{"compound": "O/Mo(110) (2×1), θ = 0.5 ML, threefold-hollow adsorption", "system": "one impact of a neutral 50 eV Ar atom, incident at 75° from the normal, on a line that passes 1.74 Å from O 1.1 Å above the top and 1.92 Å from O 1.1 Å above the top, slab at 0 K", "method": "r²SCAN molecular dynamics", "remark": "one trajectory, not a mean", "total kinetic energy of the atoms remaining at the end of the 226 fs trajectory [eV]": 4.22, "increase in potential energy at the end of the 226 fs run [eV]": 4.43, "energy extracted by the damping forces emulating the rest of the solid over the whole 226 fs run [eV]": 2.61}